First-principles data

Compound  Space group  Case  Functional  Result
VCrN  P-31m  2 + 2 superlattice  DFT-r2SCAN  formation energy per atom -0.66 eV atom⁻¹
Co3Ni3Pt2  Pmmn  2/2 superlattice  DFT-r2SCAN  electronic DOS in a window of about ±0.4 eV centered on the Fermi energy 0.912 states/eV per atom; DOS spin polarization near EF -68.70 %; highest spin magnetic moment among all atomic sites 2.079 μ_B; element-resolved orbital moment for the most magnetic element 0.076 μ_B
BaGaNbO6Sr  F-43m  1/1 superlattice  DD-RSH-CAM  calculated bandgap energy 5.99 eV
AsPZn  R3m  -  SCAN+rVV10  calculated bandgap energy 0.00 eV
ordered Al0.5Ga0.5N  P3m1  3/3 superlattice  DFT-PBEsol  arithmetic mean of the Voigt and Reuss shear moduli 112.4 GPa; Hill Young's modulus EH 282.9 GPa; Poisson's ratio (Voigt–Reuss–Hill average) 0.259; empirical-model Hv 16.97 GPa; polycrystalline longitudinal sound velocity 8.533 km/s; shear sound speed (polycrystalline) 4.870 km/s
Ag2LiPSbYb  P-3m1  2/2 superlattice  DFT-HSE06  cell volume per atom 20.4 Å³ per atom
GdKSSe  P2/m  -  DFT-PBEsol  average distance from K to its 6 nearest neighbors 3.230 Å
Ni4Ti  R-3m  -  DFT-r2SCAN  cell volume per atom 11.5 Å³ per atom